Simulation summary

When Bi substituting for W in triclinic CuWO4 (P-1) (1 in 4) is calculated with r²SCAN (remark: not the ground state), the lattice parameter a is 4.645 angstrom, the unit-cell edge length b is 4.965 angstrom, the unit-cell edge length c is 5.742 angstrom, the mean dopant-site bond length (CN = 6) is 2.120 angstrom and the ΔV_atom/V_atom is -1.024 %.

We ran HSE on a Ti2VO6(100) slab (Pnnm) (slab thickness = 4.7 Å) and found that its E_vac − E_VBM is 7.06 eV.

We ran DFT-LDA on a Nb3C2(0001) slab (R-3c) (slab thickness = 15.0 Å) and found that its work function is 4.98 eV.

When Sr substituting for Ca (Sr(Ca)) (site 1 of 2) in Ca2RuAgO6 (R3) (1 of 14 replaced) is calculated with MS-B86bl, the total magnetic moment per cell is 7 μ_B and the maximum local spin moment is 1.408 μ_B.